{"formula": "Pd4Cu3Ga", "sg": "I4/mmm", "case": "neutral C interstitial, 32-atom cell, from the pure elements", "xc": "MACE-MPA-0 (machine-learned potential)", "ΔE_f [eV]": 2.67}